DFT results

Task: estimate the DFT (r2SCAN) result for the Be-O pair (Be(Si)–O(i)) in 4H-carborundum (4H polytype, charge 0, Cs symmetry, local vibrational mode: the highest of 2, shared by the defect's Be and O).
Answer: fractional contribution of the defect's beryllium atom to the kinetic energy of the mode 0.60, fractional contribution of the defect's oxygen atom to the kinetic energy of the mode 0.33, mode KE fraction on one C (1.71 Å from defect Be) 0.02 and inclination to the c axis of the motion of the beryllium atom in the defect 36 degrees

Q: What does PBE0-D3(BJ)//ωB97X-D3(BJ) give for the gas-phase dissociative electron attachment e⁻ + Zr(NMe2)3(SMe) → Zr(NMe2)2(SMe)⁻ + NMe2 (remark: not checked against measurements; a ground state's spin is unsure)?
A: The thermodynamic threshold (T = 0 K) is 3.55 eV.